Calculated properties

DFT-r2SCAN gives an O atom (bonded to 3 Ga; 3.96 Å from the defect) at interstitial H (charge -1; as a hydroxyl; nearest metals Ga at 2.4 Å, Ga at 2.4 Å, Ga at 2.5 Å, Ga at 2.7 Å and In at 2.9 Å) in indium gallium oxide (amorphous, 1 In per 2 Ga) (remark: not checked against measurements; a learned potential made the glass; metals trap two of the electrons, and in HSE06 such forms are almost never as stable as charge +1; includes a lasting rearrangement of the glass; without the cell's charged background, about 0.2 eV higher per unit of positive charge; with the core hole its sign may differ) an initial-state O 1s binding-energy shift (relative to its element's mean in the defect-free film) of 0.40 eV and an initial-state O 1s binding-energy shift (relative to the same atom without the defect) of -0.08 eV.
DD-RSH-CAM predicts that Si in an interstitial position in rhombohedral barium titanium oxide (remark: this charge state isn't settled) has a distance from the Si atom to its nearest neighbour, O (charge +4) of 1.66 Å and a distance from the Si atom to its nearest neighbour, O (charge +2) of 1.61 Å.
DD-PBE0 predicts that low-density amorphous InGaZnO4 (mass density 5.53 g/cm³) containing an O_i defect (at a site where it rests at charge 0 as a peroxide ion, with O bonded to In at 2.29 Å, In at 2.29 Å, and O bonded to In at 2.12 Å, In at 2.22 Å, In at 2.31 Å, Fermi level at the conduction band minimum, against ½O2) (remark: a learned potential made the glass; not checked against measurements, and a related check on crystals missed; one site in one model; a lower form exists) has a formation energy (charge -2) of -2.12 eV.
RPBE on r2SCAN geometries predicts that Al in an interstitial position in Mo3Si (trimolybdenum silicide) [Pm-3n] (remark: not checked against measurements; it pushes an atom of Si off its site) has a solution energy (against bulk Al) of 5.53 eV.
ωB97M-V/SMD//B3LYP-D4 with no outer waters gives the aqueous conversion of [Sc(C4H5O6)(H2O)6]²⁺ (dodecahedral, singlet, ligand bound by 1 alcohol OH and 1 carboxyl O, protonated at alcohol O, carboxyl O and coordinated alcohol O) to [Sc(C4H5O6)(H2O)5]²⁺ (square antiprismatic, singlet, ligand bound by 1 alcohol OH and 2 carboxyl O, protonated at alcohol O, carboxyl O and coordinated alcohol O) (balanced by liquid water; ligand, in any protonation state: L-tartrate) (remark: not checked against measurements) a standard Gibbs energy change at 25 °C of -0.9 kJ/mol.
rev-vdW-DF2//r2SCAN+rVV10 gives the etch step (*Si)(*SiF)2SiF + F2(g) → (*SiF)2SiF2 + *SiF (F2 breaking the Si-Si back bond) on Si(110), with one F on each top Si atom (1.25 nm² cell) (remark: not checked against measurements) a reaction energy (from the separated reactants to the product) of -7.00 eV.
DLPNO-CCSD(T)/CBS//B3LYP-D4 plus ωB97M-V/SMD solvation with no outer waters and a literature proton hydration energy gives the reaction [Hg(C3H4N2)(H2O)5]²⁺ ⇌ [Hg(C3H4N2)(OH)(H2O)]⁺ + 3 H2O + H⁺ in aqueous solution (ligand, in any protonation state: pyrazole) (remark: the same calculation in ωB97M-V/SMD missed its lab check; the method's mean absolute error on like measurements is 4.4 log units) a pKa at 25 °C of -7.5.
rev-vdW-DF2 gives a supported cluster of 5 tin atoms on bare β-Si3N4(0001) (unreacted with the surface) (remark: the same calculation in r2SCAN+rVV10 missed its lab check; the surface is metastable, as it has a lower form) an energy of the heaped or upright form less the flat-lying form of 1.51 eV.
HSE06-D3(BJ)//r2SCAN+rVV10 gives the etch step O2(g) → O (on 1 Mo and 1 S) + O (on 3 Mo) (O2 breaking its O-O bond) on monolayer MoS2 with one in 16 top-layer S atoms missing (1.40 nm² cell) (remark: its k-points omit Γ, so the gap may be too wide) a computed gap of the thin slab with its surface states (before the step) of 1.68 eV, a highest occupied level of the slab (before the step, relative to vacuum) of -6.28 eV, a lowest unoccupied level of the slab (before the step, relative to vacuum) of -4.60 eV, a computed gap of the thin slab with its surface states (at the transition state) of 1.53 eV and a computed gap of the thin slab with its surface states (with the products adsorbed) of 2.15 eV.
rev-vdW-DF2 gives the band of the skeletal bend at C bonded to three C and Ru (mixed with the C-C stretch of CH2 bonded to two C; rock of CH3 bonded to C; the higher in wavenumber of 2 such; one mode per cell) at the reacting site after the step O-H* + Ru(EtCp)2 → O-Ru(EtCp)* + EtCpH on α-Al2O3(0001) (hydroxylated, bridging OH: 15.3 nm⁻²) (1.4 nm² cell) (remark: not checked against measurements; the product may have lower forms) an infrared intensity (per cell, field normal to the surface) of 3.6 km/mol.
DFT-r2SCAN predicts that In migration by the vacancy mechanism in TiTaN2 [I41/amd] (an ordered alloy, on N's site, paired with a vacancy of N) (remark: this method missed its lab check; diffusion in real samples may be far faster) has an activation energy of diffusion with equilibrium vacancies (against N2) of 3.58 eV.
r2SCAN+rVV10 predicts that the reaction Si-O + NH3 → Si-NH2 + H-O of one molecule with one Si-O bond in amorphous TiSi2O6 network (at one 1.61 Å bond picked as typical, with the attacked Si bonded to 4 O, and the leaving O to 2 Si at an angle of 134° to the bond, before the molecule comes) (remark: a learned potential made the glass) has a Bader charge of the attacked Si of 3.25 e and a Bader charge of the leaving O of -1.62 e.
harmonic transition-state theory on RPBE//rev-vdW-DF2 gives TaI(ad) → Ta(ad) + I(ad) on the Al-terminated Al3Ta(110) slab pre-dosed with 9.3 C per nm² (1.4 nm² cell) (remark: the surface itself rearranges; the layer rearranges into a lower form than its reference; the layer has a lower arrangement that the search missed; counts from the reactant's rearranged layer; the search may have missed a lower arrangement of the layer; may include a further rebuilding of the surface) a log10 of the forward rate constant in s⁻¹ (200 °C) of 6.2, a log10 of the forward rate constant in s⁻¹ (300 °C) of 7.3 and a log10 of the forward rate constant in s⁻¹ (400 °C) of 8.0.
DFT-r2SCAN predicts that an added Hf atom in a-Ni50Ta50 (relaxed from the largest voids, mean over sites) (remark: not checked against measurements; a learned potential made the glass) has a solution energy (against bulk Hf) of 0.40 eV.
binary-encounter-Bethe (BEB) theory on G0W0 levels//ωB97X-D3(BJ) gives gaseous AlBr3(SMe2) (name: tribromo(dimethyl sulfide)aluminium) (remark: not checked against measurements) a total electron-impact ionization cross section at 100 eV of 23.9 Å², a total electron-impact ionization cross section at 200 eV of 17.9 Å², a total electron-impact ionization cross section at 500 eV of 10.0 Å² and a total electron-impact ionization cross section at 1000 eV of 5.95 Å².
dielectric-dependent r2SCAN hybrid on r2SCAN geometries predicts that C_Ga at the As core of the perfect 60° dislocation in GaAs (gallium(III) arsenide) [F-43m] (Burgers vector 1/2⟨110⟩, line along ⟨110⟩, glide plane (111), core structure: glide set, with a 5/7 ring and a single period, one defect per 16.0 Å of line) (remark: the same calculation in r2SCAN missed its lab check in Si; includes the potential of a charged line, which depends on the cell) has a binding energy to the dislocation (positive if they attract, charge +1) of 1.38 eV.
DFT-HSE06 gives a V_O defect in the vicinity of the interface between Al2O3 and the In-terminated (001) surface of InP (3.3 Å into the amorphous Al2O3 from interface 2, the lower cation-terminated (001) face of InP against Al2O3, at a site bonded to 3 Al) (remark: one site in one model; one charge is only metastable; a nearby site is lower; a lower state of another sort isn't counted; includes a wider rearrangement of the stack; a lower structure may be missing; this method missed its lab check) a transition level above valence band of amorphous Al2O3 (+2/0) of 3.01 eV and a transition level below conduction band of amorphous Al2O3 (+2/0) of 2.42 eV.
DFT-r2SCAN gives the Sc–Al complex (Sc(Ga)–Al(Ga)) in hexagonal gallium(III) nitride (charge 0) (remark: such values missed their lab check, which had only other elements) an initial-state Ga 2p binding-energy shift from the perfect crystal (mean over 2 atoms 2.8 Å from the defect's centre) of 0.02 eV, an initial-state Ga 2p binding-energy shift from the perfect crystal (one atom 3.9 Å from the defect's centre) of 0.09 eV, an initial-state Ga 2p binding-energy shift from the perfect crystal (mean over 2 atoms 4.2 Å from the defect's centre) of 0.02 eV and an initial-state Ga 2p binding-energy shift from the perfect crystal (mean over 2 atoms 4.5 Å from the defect's centre) of 0.01 eV.
r2SCAN ΔSCF on HSE06 geometries predicts that a Si atom (bonded to 1 O at 1.60 Å, 1 F at 1.67 Å and 2 Si at 2.33 to 2.36 Å; bonded to the added F; 0.5 Å into the Si from the interface) at an O vacancy with added F (charge +1; 0.5 Å into the amorphous HfO2 from the interface) in a stack of HfO2 on Si(001) (remark: atoms' shifts narrowly missed their lab check; one small model of the interface; the frozen core made Si's shifts 12% too large in test molecules) has a core-level Si 2p binding-energy shift (relative to the same atom without the defect) of 0.27 eV.
PBE0-D3(BJ)/SMD//B3LYP-D4 predicts that the aqueous cleavage of the Si-O bond of Si(OH)2-O in the ring Si(OH)2O(SiH2O)3 (a cluster model of SiO2) by HO2⁻ (keeping its O-O bond) (3 further explicit waters, etchant at 1 mol/L, associative path) (remark: this method missed its lab check) has a Gibbs energy of the reactant complex relative to the separated reactants (25 °C) of -20.5 kJ/mol, a Gibbs energy of the first transition state relative to the separated reactants (Si-O forms, 25 °C) of 29.7 kJ/mol, a Gibbs energy of the intermediate relative to the separated reactants (adduct, 25 °C) of 9.0 kJ/mol, a Gibbs energy of the second transition state relative to the separated reactants (Si-O breaks, 25 °C) of 42.1 kJ/mol and a Gibbs energy of the product complex relative to the separated reactants (25 °C) of -6.1 kJ/mol.
PBEsol in Quantum ESPRESSO on r2SCAN+rVV10 geometries gives a Pca21 HfO2(001) capacitor with LaO-terminated LaNiO3(001) electrodes under short-circuit boundary conditions (8 cation planes thick, cubic perovskite LaNiO3 strained to fit the film, abrupt single-domain model, polarization counted from cubic fluorite) (remark: not checked against measurements; the electrode is strained by up to 6.6%; an electrode reconstructed) an out-of-plane electric field in the film (negative if it opposes the polarization) of -1.8 MV/cm.
r2SCAN with a full core hole predicts that an O atom (neighbours Ga at 1.83 Å (which has 4 O), In at 2.11 Å (5 O), Zn at 2.18 Å (4 O), In at 2.33 Å (6 O); 1.65 Å from the defect) at an O vacancy (charge +2; the missing O was bonded to 1 In, 2 Ga and 1 Zn; nearest metals Zn at 2.2 Å, Ga at 2.3 Å, Ga at 2.4 Å, In at 2.5 Å and Zn at 3.4 Å) in amorphous indium gallium zinc oxide with an atomic ratio of In:Ga:Zn = 3:1:2 (1 eV broadening, energy scale calibrated to ZnO's measured peak) (remark: not checked against measurements; a learned potential made the glass) has a peak cross-section of the O K-edge absorption (1st of 3 peaks) of 1.04 Mb, a peak cross-section of the O K-edge absorption (2nd of 3 peaks) of 0.99 Mb and a peak cross-section of the O K-edge absorption (3rd of 3 peaks) of 0.42 Mb.
ωB97M-V/SMD//B3LYP-D4 gives the Si-O bond cleavage of cluster Si(CF3)(OH)2-OSiH3 (modelling a low-k film or a silane monolayer) by aqueous HF (3 further explicit waters, etchant at 1 mol/L, an alternative to the lowest path found, associative path) (remark: this method missed its lab check) a Gibbs energy barrier at 25 °C (largest rise from the reactants or any minimum reached first) of 29.2 kJ/mol.
transition-state theory with Eckart tunneling on CCSD(T)//ωB97X-D3(BJ) predicts that the gas-phase reaction MoO2I2 + H2O2 → MoO2(OOH)I + HI (remark: the same calculation in ωB97M-V missed its lab check on rates; its basis overbinds saddles with such heavy atoms, so the barrier is probably too low) has a log10 of the rate constant in cm³ molecule⁻¹ s⁻¹ (100 °C, high-pressure limit) of -21.2, a log10 of the rate constant in cm³ molecule⁻¹ s⁻¹ (200 °C, high-pressure limit) of -19.9, a log10 of the rate constant in cm³ molecule⁻¹ s⁻¹ (300 °C, high-pressure limit) of -19.0 and a log10 of the rate constant in cm³ molecule⁻¹ s⁻¹ (400 °C, high-pressure limit) of -18.3.